Al2 As1 Ga4 N3 P2 [R3] was studied in SevenNet-l3i5 (machine-learned potential), where its transverse sound velocity vt of the polycrystalline aggregate equals 2.416 km/s and its elastic Debye temperature θD equals 321.1 K.

Ag5 Sc6 Sn1 [Immm] was studied in MACE-MPA-0 (machine-learned potential), where its E_f equals -0.35 eV/atom.

The (10-10) surface of Hf6GaP2 [P-62m] (12.3 Å film) was studied in HISS, where its calculated band-gap energy equals 0.00 eV.

Within SCAN, a H6 Ir1 Na1 Pb1(110) slab [F-43m] (10.4 Å film) (remark: doubtful: it includes the strain energy of another functional's geometry) is found to have an E_surf of 0.26 J/m^2.

Within PBEsol+SOC, the neutral Ga vacancy in B2 Ba1 Ga2 O7 [Cmcm] (24-atom cell) is found to have a total spin magnetic moment of the cell of 2.998 μB, a maximum site-projected spin moment of 0.587 μB and a magnitude of the largest atomic orbital magnetic moment of 0.003 μB.

Within DFT (LDA), a (100)-oriented film of Ca1 Cd2 Cu9 (about 8 Å thick, with Zn for the outermost Cd) is found to have a workfunction of 4.45 eV.

Within r²SCAN+D3(BJ)-ATM, a Se2 Y3(10-11) slab [R-3c] (5.7 Å film) is found to have an E_surf of 0.92 J/m^2.

Within hybrid DFT (HSE06), ordered InAs0.5Sb0.5 [I-42d] (remark: doubtful: it includes the strain energy of another functional's geometry) is found to have an E_f of -0.29 eV/atom.